{"compound": "BaPt2Al2", "space_group": "I4/mmm", "method": "r²SCAN", "formation energy from the elements [eV atom⁻¹]": -1.00}
{"compound": "Hf₅N₄Se₄", "space_group": "P2/m", "method": "HSE06", "calculated smallest direct band-gap energy Eg,dir [eV]": 1.10}
{"compound": "BaCo₂Al₉", "space_group": "P6/mmm", "method": "r²SCAN", "net spin moment [μB/atom]": 0.00}
{"compound": "RbNa₂B₃O₆", "space_group": "C2/c", "method": "r²SCAN", "electronic dielectric constant": 2.32, "frequency of the lowest-lying optical mode [cm^-1]": 41, "maximum phonon frequency ω_max at Γ (with NAC) [cm^-1]": 1560, "reciprocal effective permittivity for polarons (1/ε∞ − 1/ε0)": 0.311}
{"compound": "MgIn₂Br₄", "space_group": "Fd-3m", "method": "r²SCAN", "formation energy from the elements [eV atom⁻¹]": -1.09}
{"compound": "NaBiP₂Se₆", "space_group": "P2₁", "method": "r²SCAN+rVV10", "formation energy from the elements [eV atom⁻¹]": -0.44}
{"compound": "CaCl₂F₁₂", "space_group": "P4/nbm", "method": "r²SCAN", "atomic volume [Å^3/atom]": 13.7}
{"compound": "Li₂SO₄", "space_group": "Fddd", "method": "PBEsol", "net spin moment [μB/atom]": 0.00}